First-principles data

When P bound to the Ir vacancy in IrAl (Pm-3m) (P adjacent to 8 Al and 6 Ir) is calculated with r2SCAN meta-GGA (remark: the real crystal is probably full of vacancies, unlike this ideal one), the vibrational energy ħω of P in the fixed host (lowest of three modes) is 26 meV, the vibrational energy ħω of P in the fixed host (middle of three modes) is 26 meV and the vibrational energy ħω of P in the fixed host (highest of three modes) is 26 meV. We ran r2SCAN meta-GGA on P bound to the Sc vacancy in Al3Sc (Pm-3m) (P adjacent to 8 Al and 1 Sc) and found that its vibrational energy ħω of P in the fixed host (lowest of three modes) is 27 meV, its vibrational energy ħω of P in the fixed host (middle of three modes) is 34 meV and its vibrational energy ħω of P in the fixed host (highest of three modes) is 34 meV.